Computed values

| Compound | Space group | System | Functional | Remark | Result |
|---|---|---|---|---|---|
| ZrHfSe2Te2 | - | free-standing 2D crystal | PBE | - | formation energy -1.09 eV/atom |
| WNb3Se7Te | P3m1 | +0.75% biaxial strain in the (0001) plane | r2SCAN+D3(BJ) | doubtful | density of states within about 0.4 eV of the Fermi level 0.551 states/eV per atom |
| YLa3O6 | Pm, no. 6 | (001)-plane biaxial strain: -1.5% | r2SCAN | - | lattice constant a 5.954 Å; lattice constant b 3.820 Å; lattice constant c 6.820 Å; density 6.441 g/cm³; mean distance to the nearest neighbour 2.351 Å; shortest distance from Y to its first shell of neighbours 2.238 Å |
| GeSi2N4 | Pm, no. 6 | (100)-plane biaxial strain: -3.6% | PET-OMAD-S (machine-learned potential) | - | energy relative to the unstrained cell 37.57 meV/atom; mean in-plane stress, positive in tension -15.50 GPa |